formula  case  functional  remark  quadrupole coupling C_Q of ¹⁷O [MHz]
indium zinc oxide (amorphous, 1 In per 3 Zn)  O atom (bonded to 1 In and 3 Zn at 1.97 to 2.07 Å), quenched structure 2, no defects  r2SCAN with semicore states  such values missed their lab check; a learned potential made the glass  -2.65